At the PBEsol level, KCuH2(110) surface (C2/m) (12.5 Å film) shows a film thickness measured between the outermost atomic centers of 12.18 angstrom and a shortest interatomic distance of 1.535 angstrom. According to r2SCAN, ZrMnRhGe (F-43m) has a volume of 14.6 A^3/atom. At the HISS level, the (010) surface of Ca2Cu2Si (C2/c) (11.0 Å film) shows an electron work function of 3.16 eV. At the vdW-DF-cx level, Ga substituting for In (14-fold site) in Ca4MgIn3 (R-3m) (1 in 12) shows a D(E) averaged from about 0.4 eV below to about 0.4 eV above EF of 0.503 states/eV per atom. At the LDA level, a neutral Ni-on-Zn antisite defect (site 1 of 5) in Y2NiZn7 (P-4m2) (30-atom cell) shows a D(E) averaged from about 0.4 eV below to about 0.4 eV above EF of 0.607 states/eV per atom. According to HSE06, V8MoW3Ni4 (I4/mmm) (remark: doubtful: the cell and its end members may not have kept one structure) has a mixing energy relative to V2MoNi and V2WNi in the P4/mmm structure of 0.915 meV/atom. According to HSE06, CaTaGe (P4/nmm) has a D(E) averaged from about 0.2 eV below to about 0.2 eV above EF of 0.394 states/eV per atom. At the HSE06 level, Pd8Cu(110) surface (I4/mmm) (17.3 Å film) shows an electron work function of 5.06 eV. At the TASK level, a S atom occupying a Cl lattice site in ReCl2Br2 (Immm) (1 in 12) (remark: doubtful) shows a calculated maximum gap around the Fermi energy of 0.337 eV. According to PBEsol, Ba2TiSe4 (I4/mmm) has an incompressibility of 54 GPa. At the r2SCAN+SOC level, a La atom occupying an Y lattice site in YAu8Al2 (C2/m) (1 in 4) shows a D(E) averaged from about 0.4 eV below to about 0.4 eV above EF of 0.286 states/eV per atom. At the HSE06 level, a sheet of W2S3Te (remark: doubtful) shows a valence band maximum below the vacuum level of 6.20 eV. At the r2SCAN level, a neutral Sn-on-Se antisite (next to 3 Ge and 3 Sn) in Sn3Ge4Se2Te5 (Cm) (42-atom cell, from the pure elements) shows a defect formation enthalpy ΔHf of 1.56 eV. According to r2SCAN, a Cr atom occupying a Ge lattice site in rhombohedral GeTe (3.7% Cr) has a total magnetic moment per cell of 4 μ_B and a max. atomic spin moment ms of 3.963 μ_B. According to r2SCAN, InGa2P3 (P3m1) has a unit cell dimension a of 3.958 angstrom and a c-axis length of 19.49 angstrom. At the HSE06 level, FrPbBi(100) surface (Imm2) (10.3 Å film) shows a nearest-neighbor distance averaged over all atoms of 3.428 angstrom, a film thickness measured between the outermost atomic centers of 10.01 angstrom and a shortest interatomic distance of 2.998 angstrom.